DFT results

[HSE06 on r²SCAN geometries] amorphous In-Ga-Zn oxide (In:Ga:Zn = 1:3:6), Ga atom (bonded to 4 O; 3.25 Å from the defect) at an O vacancy holding one H (charge -1; as H on metal; the missing O was bonded to 1 In, 1 Ga and 1 Zn; nearest metals Ga at 2.1 Å, Zn at 2.3 Å, Zn at 3.1 Å, In at 3.4 Å and Zn at 3.5 Å) (remark: such values missed their lab check; a learned potential made the glass; it may ionize in a larger cell; metals trap two of the electrons, and in HSE06 such forms are almost never as stable as charge +1): ⁷¹Ga QCC (C_Q) = -11.8 MHz
[HSE06 on r²SCAN geometries] a-InGaZnO₄ obtained at a quenching rate of 270 K ps⁻¹, Ga atom (bonded to 4 O; 3.08 Å from the defect) at interstitial H (charge -1; as H on metal; nearest metals Ga at 1.7 Å, Zn at 1.8 Å, Zn at 2.6 Å, In at 3.0 Å and Ga at 3.1 Å) (remark: such values missed their lab check; a learned potential made the glass; usually not the lowest form at this charge): ⁷¹Ga QCC (C_Q) = 15.3 MHz
[LAK on r²SCAN geometries] amorphous indium gallium zinc oxide with an atomic ratio of In:Ga:Zn = 1:2:1, Ga atom (bonded to 4 O; 3.38 Å from the defect) at interstitial H (charge +1; as a hydroxyl; nearest metals Zn at 2.4 Å, Zn at 2.5 Å, Zn at 2.7 Å, Ga at 3.1 Å and Ga at 3.1 Å) (remark: such values missed their lab check; a learned potential made the glass): ⁷¹Ga QCC (C_Q) = 18.7 MHz
[DFT (r2SCAN)] glassy Ga₂O₃, Ga atom (bonded to 5 O at 1.87 to 2.09 Å), quenched, defect-free, sample ID 1 (remark: such values missed their lab check; a learned potential made the glass): ⁷¹Ga QCC (C_Q) = -15.3 MHz, EFG asymmetry parameter η = 0.52